crystal & space group & system & theory & result \\
\hline
Ru2CuAl3 & Cmmm, no. 65 & - & r²SCAN & longest distance from Al to its first shell of neighbours 3.050 Å \\
ordered Ga0.25Al0.75P0.5As0.5 & Pmm2, no. 25 & external pressure of 3 GPa & r²SCAN & longest distance from Al to its first shell of neighbours 2.415 Å; change in volume -3.315 % \\